Task: estimate the r2SCAN+rVV10 result for TeSeO₄ (No. 9).
Answer: shear modulus of elasticity 26 GPa and Young's modulus 65 GPa

Task: estimate the r2SCAN result for AlRuMnV (No. 216).
Answer: crystal density 7.50 g cm⁻³, signed distance to the hull of all other phases (positive above) 86 meV per atom, E_coh 4.90 eV atom⁻¹ and electronic DOS g(E_F) 0.54 per eV per atom

Task: estimate the r2SCAN+rVV10 result for LiHgAs (Pnma).
Answer: volume 21.0 Å³ per atom

Q: What does r2SCAN give for AlCo₄Fe₃ (No. 123)?
A: The compression modulus is 203 GPa.

Q: What does r2SCAN give for Hf₂Ag₃NaO₆ (No. 182)?
A: The formation energy per atom is -2.20 eV atom⁻¹.

Task: estimate the r2SCAN+U result for Ni₂P₂O₇ (No. 15).
Answer: crystal density 4.00 g cm⁻³ and signed distance to the hull of all other phases (positive above) 11 meV per atom
Experiment gives Ni2P2O7 (β, C2/m) a density of 4.1698 g/cm³ (single crystal, 853 K, X-ray density, high-temperature Weissenberg X-ray).

Q: What does HSE06 give for ThAgNTe (No. 129)?
A: The HSE06 bulk modulus is 76 GPa, the elastic shear modulus μ at the HSE06 level is 42 GPa and the E (HSE06) is 107 GPa.

Q: What does r2SCAN give for GaAgI₄ (No. 82)?
A: The compression modulus is 8 GPa.

Q: What does r2SCAN+U give for MnHfB₂O₆ (No. 148)?
A: The magnetization M is 0.00 μB/atom.

Q: What does r2SCAN+rVV10 give for InHgLiSb₂ (No. 160)?
A: The volume is 28.7 Å³ per atom.

Q: What does r2SCAN give for Ga₄O₅ (No. 62)?
A: The crystal density is 5.50 g cm⁻³, the signed distance to the hull of all other phases (positive above) is 29 meV per atom and the E_coh is 4.76 eV atom⁻¹.

Task: estimate the the RPA on a second structure type (on r2SCAN's orbitals) result for HgGeSb2 (I-42d) (type: NaFeO2).
Answer: RPA total energy of the α-NaFeO₂-type polymorph relative to this structure 65 meV per atom and abs(ΔE_RPA) relative to the alpha-NaFeO₂-type phase 65 meV per atom